Computed values

SrAl (Cmcm), Cd substituting for Al (4-fold site), 1 in 16
functional: r2SCAN meta-GGA
substitution energy: -0.20 eV

Ba2CaPd3Bi4 (P-4m2, #115), neutral vacant bismuth site (VBi) (site 3 of 3), 30-atom cell
functional: HISS
density of states within about 0.4 eV of the Fermi level: 0.388 states/eV per atom

TaNbW4Mo2 (P-4m2, #115), neutral boron in an interstitial position (B_i), 32-atom cell
functional: GGA-PBEsol
density of states within about 0.4 eV of the Fermi level: 0.456 states/eV per atom

PdNiCu (I4mm, #107)
functional: GGA-PBEsol
lowest optical phonon at the zone centre (negative if imaginary): 154.3 cm⁻¹

ZrCoGe (P4/nmm, #129)
functional: PET-OMat-S (machine-learned potential)
lowest optical phonon at the zone centre (negative if imaginary): 118.5 cm⁻¹

Pt2CuAl (I4/mmm), neutral Pt vacancy, 32-atom cell
functional: HSE06 hybrid DFT
density of states within about 0.4 eV of the Fermi level: 0.199 states/eV per atom

Bi4Si3O12 (I-43d), V substituting for Bi, 1 in 8
functional: DD-PBE0
theoretical gap between filled and empty levels: 4.086 eV
net spin moment of the cell: 2 μB
largest spin moment on one atom: 1.861 μB

Ta2Nb5 (I4/mmm), (110) surface, 4.6 Å film
functional: r2SCAN meta-GGA
surface energy: 2.34 J/m2

Cd4SSeTe2 (Amm2, #38)
functional: GGA-PBEsol
electron effective mass: 0.05 m_e

HfZr2SiC4(11-20) surface (P3m1, #156), 8.6 Å film
functional: r2SCAN meta-GGA
electron affinity: 2.47 eV

UFe2P2 (I4/mmm, #139)
functional: r2SCAN meta-GGA
remark: doubtful: the cells may be in different spin or electronic states, so their differences needn't come from the stated change
density of states within about 0.4 eV of the Fermi level: 0.668 states/eV per atom

Ruddlesden-Popper Sr2TiO4 (I4/mmm)
functional: r2SCAN meta-GGA
lattice constant a: 3.895 Å
lattice constant c: 12.61 Å
density: 4.984 g/cm³
mean distance to the nearest neighbour: 2.113 Å
mean distance from Ti to its 6 nearest neighbours: 1.962 Å
experiment: a = 3.88, c = 12.6 Å (K2NiF4 type, X-ray diffraction), density 4.7 g/cm³

NbRu3Ni2Al4 (Amm2, #38)
functional: HSE06 hybrid DFT
density of states within about 0.2 eV of the Fermi level: 0.324 states/eV per atom

Ta2W3C5 (P-6m2, #187), neutral vacant carbon site (VC) (next to 6 Ta), 40-atom cell, from the pure elements
functional: MACE-MPA-0 (machine-learned potential)
formation energy: 1.57 eV

ZnWO4 (P2/c), Sc substituting for Zn, 1 in 4
functional: HSE06 hybrid DFT
substitution energy: -4.20 eV

1:2 ordered perovskite Ba3CaTa2O9, tungsten substituting for tantalum (WTa), 1 in 6
functional: r2SCAN meta-GGA
substitution energy: 3.58 eV

ScPtGe(001) surface (Pnma, #62), 3.7 Å film
functional: r2SCAN+SOC
density of states within about 0.2 eV of the Fermi level: 0.603 states/eV per atom

Co2NiSi3 (P-3m1, #164)
functional: MACE-MPA-0 (machine-learned potential)
volume: 10.7 Å³/atom

BaSr3Rh4Co4Sn8 (I4mm)
functional: r2SCAN+rVV10
formation energy: -0.38 eV/atom

stannite-type Cu2ZnSnSe4, carbon substituting for selenium (CSe), 1 in 16
functional: r2SCAN+rVV10
theoretical gap between filled and empty levels: 0.000 eV

InGaAl2O6 (C2/c, #15)
functional: GGA-PBEsol
transverse speed of sound in a polycrystal: 3.575 km/s
elastic Debye temperature: 523.0 K

Sr2GeO4 (P21/c, #14), silicon substituting for oxygen (SiO) (site 3 of 4), 1 in 16
functional: r2SCAN+D3(BJ)
remark: doubtful: it includes the strain energy of another functional's geometry
substitution energy: 7.55 eV

In3Al2P5(010) surface (C2/m, #12), 3.7 Å film
functional: r2SCAN meta-GGA
surface energy: 0.52 J/m2

RbTlIn2Cl4 (P2/m, #10)
functional: mBEEF
formation energy: -1.31 eV/atom